DFT (PBEsol) predicts that orthorhombic AlInPAs in Pmm2, No. 25 (-3.6% biaxial (010) strain at constant perpendicular cell length) has an energy relative to the unstrained cell of 34.45 meV/atom and a mean in-plane stress, positive in tension of -6.831 GPa.

r2SCAN meta-GGA predicts that monoclinic Ba₄SbI₅ in C2/m, No. 12 has a volume of 51.8 Å³/atom.

HISS+SOC predicts that triclinic SnGe₇Si₄ in P1, No. 1 (biaxially strained by +1.6% in the (001) plane) has a theoretical band gap of 0.84 eV.

r2SCAN meta-GGA gives rhombohedral Hg₂Li₂PSb in R3m, No. 160 (under uniaxial strain of -1.5% in the [11̄00] direction) a lattice constant a of 4.492 Å, a lattice constant c of 22.28 Å, a density of 7.189 g/cm³, a mean distance to the nearest neighbour of 2.669 Å, a shortest distance from Hg to its first shell of neighbours of 2.616 Å and a longest distance from Hg to its first shell of neighbours of 3.144 Å.

r2SCAN meta-GGA predicts that NaCd2InSeS3 in Cm has a mean electronic relative permittivity of 5.031 and a long-wavelength refractive index (mean over directions) of 2.243.

PET-OMat-S (machine-learned potential) predicts that orthorhombic Zn₂TeS in Pmc2₁, No. 26 has a volume of 24.6 Å³/atom.

r²SCAN50+SOC predicts that GeS2 in P41212 has a theoretical smallest direct gap of 6.195 eV.

SCAN gives rhombohedral YPd₂Al intermetallic in R3̄m, No. 166 a theoretical band gap of 0.00 eV.